According to LDA, monoclinic NbSSe in #8 has a computed band gap of 0.00 eV.

According to r²SCAN, NaInSe2 in I-42d has a computed band gap of 1.96 eV.

According to r2SCAN+D3(BJ), a 2D form of Sb₂SSeTe (bilayer, 0° twist, Te atop Sb) has a computed band gap of 0.44 eV.

According to r²SCAN, tetragonal MnFeCo in #107 has a computed band gap of 0.00 eV.

According to PBE0@PBE, MgCdO2 in P-4m2 has a computed band gap of 3.16 eV.

At the revPBE+D3(BJ) level, a 2D form of InS (bilayer, 180° twist, S on top of S) shows a computed band gap of 1.60 eV.

According to LAK, orthorhombic InBAl₂Sb₂As₂ in #25 (remark: doubtful: the gap is so narrow that the bands may be crossed or inverted) has a computed band gap of 0.11 eV.

According to HSEsol, a 2D form of ordered AlSe₀.₅S₀.₅ (parallel-stacked bilayer with Se in the hollow position) has a computed band gap of 2.38 eV.

At the HSE06@PBE level, tetragonal ordered ZnS₀.₂₅Se₀.₅Te₀.₂₅ in #121 shows a computed band gap of 2.12 eV.

At the HSE06@PBE level, a 2D form of CaCl₂ (bilayer, 180° twist, Cl on top of Cl) shows a computed band gap of 7.27 eV.

According to PBE+D3, a 2D form of ordered GaTe₀.₅Se₀.₅ has a computed band gap of 1.43 eV.

At the PBEsol level, monoclinic ordered Al₀.₅In₀.₅N in #8 shows a computed band gap of 1.08 eV. Experimentally, Al0.5In0.5N (alloy, wurtzite, P63mc) has an optical gap of 2.56 eV (film, sputtered on sapphire, degenerate n-type 10^20-10^21 cm-3, Burstein-Moss shifted).